First-principles data

The Fe_i defect in cubic gallium(III) arsenide (under the most favorable growth conditions for the defect) was studied in r2SCAN with HSE06 band edges, where its defect formation energy ΔHD,q (q = +1, EF = EV) equals 1.75 eV, its defect formation energy ΔHD,q (q = 0, EF = EV) equals 2.76 eV and its defect formation energy ΔHD,q (q = -1, EF = EV) equals 5.09 eV. Copper vacancy (v_Cu) diffusion in BaDyCuTe3 (barium dysprosium copper telluride) [Cmcm] (ion charge: 1, path: the easiest that leads in all three directions) was studied in r2SCAN+rVV10 on a learned potential's paths, where its energy barrier for 3D migration equals 1.89 eV. Sb on Te's site in TeO2 [Fdd2] (in the growth that favours it most) was studied in r2SCAN with HSE06 band edges, where its defect formation energy ΔHD,q (q = +1, EF = EV) equals 0.41 eV, its defect formation energy ΔHD,q (q = 0, EF = EV) equals 1.31 eV and its defect formation energy ΔHD,q (q = -1, EF = EV) equals 2.77 eV. A vanadium dopant on a germanium site in cristobalite-like germanium diselenide [I-42d] was studied in HSE06 hybrid DFT, where its FWHM at 300 K of the luminescence from electron capture by a centre of charge 0 equals 0.33 eV. A (101)-oriented surface of Ba(N3)2 (barium azide) [P2_1/m] (outermost layer 2 N, subsurface N, from the bulk band edges) was studied in HSE06 hybrid DFT, where its CBM depth below vacuum equals 2.32 eV. Within r2SCAN meta-GGA, the (001) surface of Ca2BiPtO6 [P21/c] (ending in O over 2 Ca and, on the other side, ending in 2 O over BiPt) is found to have a surface energy averaged over both terminations of 1.04 J m-2 and an isotropic part of the mean tensile surface stress of 0.6 N/m. In the lab, ZrO2 (phase not stated) shows an electron affinity of 2.5 eV. A (112)-oriented surface of orthorhombic-I zirconium dioxide [Pbca] (outermost layer O, subsurface 2 O, from the bulk band edges) was studied in r2SCAN meta-GGA, where its CBM depth below vacuum equals 2.96 eV. A neutral Hf vacancy in Hf2CuGe [P21/m] (site 2e at 0.2 0.25 0.43, Hf-rich) was studied in r2SCAN meta-GGA (remark: ends as Cu on Hf's site beside a vacancy of Cu), where its defect formation enthalpy ΔHf equals 3.38 eV. The H_i defect in beta-tellurium trioxide (chemical potential limit: equilibrium with host decomposition phases) was studied in r2SCAN with HSE06 band edges, where its defect formation energy with EF halfway between the VBM and CBM equals -0.38 eV. Within r2SCAN meta-GGA, the (100) surface of tetragonal LaVO4 [I41/amd] (ending in O over LaVO2, from the bulk band edges) is found to have an ionization potential (IP) of 7.60 eV. Experiment gives SrTiO3 (Pm-3m) an electron affinity of 3.9 eV. Within HSE06 hybrid DFT, the (001) surface of tetragonal SrTiO3 [I4/mcm] (ending in SrO over TiO2, from the bulk band edges) is found to have a CBM depth below vacuum of 1.06 eV. Within r2SCAN+rVV10 with HSE06 band edges, La on Ca's site in LiCaYBr6 [P-31c] (in the growth that favours it most) (remark: further charges may be stable) is found to have a defect formation energy ΔHD,q (q = +1, EF = EV) of -3.26 eV and a defect formation energy ΔHD,q (q = -1, EF = EV) of 6.16 eV. Within HSE06 hybrid DFT, Na_i-Ga_Si in alpha-quartz silicon dioxide [P3_221] is found to have a (+/0) charge transition level above the VBM of 0.51 eV and a (+/0) charge transition level below the CBM of 7.27 eV. Within r2SCAN with HSE06 band edges, Zn vacancy in Zn5TeSe4 [I-4m2] (site 4e at 0 0 0.19) (remark: further charges may be stable) is found to have an unpaired-spin count for q = -1 of 1 and an unpaired-spin count for q = -2 of 0.00. Lanthanum-vacancy-assisted migration of lanthanum-site scandium in hexagonal lanthana (3- charge state) was studied in RPA+ on HSE06's orbitals (remark: this method missed its lab check), where its ΔEm for migration in the (0 0 1) plane equals 1.95 eV. A (101)-oriented surface of SmAg2Si2 (samarium silver silicide) [I4/mmm] (outermost layer Sm, subsurface Ag and, on the other side, outermost layer Ag, subsurface Si) was studied in r2SCAN meta-GGA, where its surface energy averaged over both terminations equals 1.43 J m-2 and its isotropic part of the mean tensile surface stress equals 0.6 N/m. The (101) surface of Cd2SnAs4 [Pnma] (ending in Cd2As over As) was studied in r2SCAN+rVV10, where its mean of the two principal surface stresses (tension positive) equals 0.2 N/m. A (10-11)-oriented surface of Ba3Ru2IrO9 (barium ruthenium iridium oxide) [R-3m] (outermost layer a half-occupied layer of BaO, subsurface Ba) was studied in r2SCAN meta-GGA, where its outward shift δz of outer Ba atoms with respect to mid-slab equals -0.30 Å and its outward shift δz of outer O atoms with respect to mid-slab equals -0.21 Å. The Zr_Sc defect in KSc2F7 (potassium scandium fluoride) [Cmmm] was studied in r2SCAN with HSE06 band edges, where its unpaired-spin count for q = +1 equals 0.00 and its unpaired-spin count for q = 0 equals 1. Cr on In's site in Bi2In4S9 [P-3c1] (site 4d at 1/3 2/3 0.02) was studied in HSE06 hybrid DFT, where its (0/-) charge transition level above the VBM equals 1.56 eV and its (0/-) charge transition level below the CBM equals 0.39 eV. A (110)-oriented surface of intermetallic BaHg [Pm-3m] (outermost layer BaHg, subsurface BaHg) was studied in r2SCAN meta-GGA, where its E_surf equals 0.46 J m-2. The (10-11) surface of alpha-Al2O3 [R-3c] (ending in O over Al, O and Al) was studied in r2SCAN meta-GGA, where its outward shift δz of outer O atoms with respect to mid-slab equals 0.13 Å. The (10-10) surface of WNiP [P-62m] (ending in W over P) was studied in r2SCAN meta-GGA, where its E_vac − EF equals 4.37 eV. A (100)-oriented surface of inverse spinel magnesium gallate [P4_122] (outermost layer a half-occupied layer of Ga2O4, subsurface MgGa3O4) was studied in r2SCAN meta-GGA, where its theoretical surface gap equals 2.49 eV.